When orthorhombic Ca2NiAs2 (Cmc21, orthorhombic) is calculated with HSE06 hybrid DFT, the calculated E_gap is 0.00 eV.
We ran HSE06 hybrid DFT on Rb2SrV3F12 (C2/m) and found that its calculated E_gap is 1.04 eV.
We ran HSE06 hybrid DFT on monoclinic CuCd2TeO6 (C2/m, monoclinic) and found that its calculated E_gap is 2.61 eV.
We ran HSE06 hybrid DFT on Co2S3 (P21/m) and found that its calculated E_gap is 0.59 eV.
When tetragonal Ge (P42/mnm, tetragonal) is calculated with HSE06 hybrid DFT, the calculated E_gap is 1.56 eV.
When Zn3Ga2Cr12S24 (I-4m2) is calculated with HSE06 hybrid DFT, the calculated E_gap is 1.73 eV.
When monoclinic Rb2(AsF6)Br (C2/m, monoclinic) is calculated with r2SCAN meta-GGA, the calculated E_gap is 3.49 eV.
When PdNpBr6 (C2/m) is calculated with HSE06 hybrid DFT, the calculated E_gap is 2.19 eV.
Experiment gives FeSe2 (orthorhombic, Pnnm) a band gap of 1.0 eV. We ran HSE06 hybrid DFT on orthorhombic FeSe2 (Cmce, orthorhombic) and found that its calculated E_gap is 0.00 eV.
We ran r²SCAN+rVV10 on orthorhombic CsLiHgS2 (Cmme, orthorhombic) and found that its calculated E_gap is 2.88 eV.
When Sr3Sn2VO9 (C2/m) is calculated with HSE06 hybrid DFT, the calculated E_gap is 3.00 eV.
When triclinic K2CaSi4O10 (P-1, triclinic) is calculated with HSE06 hybrid DFT, the calculated E_gap is 6.19 eV.
We ran HSE06 hybrid DFT on tetragonal NbTcO4 (I41md, tetragonal) and found that its calculated E_gap is 1.90 eV.
We ran HSE06 hybrid DFT on rhombohedral VBSe3 (R-3, rhombohedral) and found that its calculated E_gap is 0.00 eV.
When CeCdPa2O8 (I-4m2) is calculated with HSE06 hybrid DFT, the calculated E_gap is 3.36 eV.
When monoclinic Y4GeAs2S (P2/m, monoclinic) is calculated with HSE06 hybrid DFT, the calculated E_gap is 0.00 eV.
When orthorhombic Sn2Se3 (Pnma, orthorhombic) is calculated with HSE06 hybrid DFT, the calculated E_gap is 1.00 eV.
We ran HSE06 hybrid DFT on orthorhombic BiCr2SbO8 (Cmmm, orthorhombic) and found that its calculated E_gap is 1.90 eV.
When monoclinic NpAsSe (P21/m, monoclinic) is calculated with HSE06 hybrid DFT, the calculated E_gap is 0.18 eV.
We ran HSE06 hybrid DFT on orthorhombic CoPtO4 (Fdd2, orthorhombic) and found that its calculated E_gap is 0.00 eV.
When monoclinic YbO2 (C2/m, monoclinic) is calculated with HSE06 hybrid DFT, the calculated E_gap is 4.46 eV.
When tetragonal Ba2CoSbO6 (I4/mmm, tetragonal) is calculated with GW (G₀W₀@r²SCAN), the calculated E_gap is 1.95 eV.
When trigonal RbNaThBr6 (P-31c, trigonal) is calculated with HSE06 hybrid DFT, the calculated E_gap is 5.73 eV.
When monoclinic K3Na2RhF9 (C2/m, monoclinic) is calculated with HSE06 hybrid DFT, the calculated E_gap is 1.69 eV.